Compound  Symmetry  System  Functional  Result
ordered PtS0.2Se1.6Te0.2  No. 156  -  r2SCAN+D3(BJ)  cell parameter a 3.745 Å; c-axis lattice parameter 25.99 Å
Sc5Pd4Ge6  C2/m  neutral Pd vacancy, 30-atom cell, from the pure elements  DFT-PBEsol  E_f 2.14 eV
IrPtNi4Al6  No. 1  Ge_Al (site 4 of 6), substitution level 1/18  r2SCAN+SOC  mean density of states in a window of roughly ±0.4 eV centred on EF 0.365 states/eV per atom
Ca2AlGeAs  No. 11  (010) facet, film 4.2 angstroms in thickness  r2SCAN+rVV10  computed min. direct gap 0.489 eV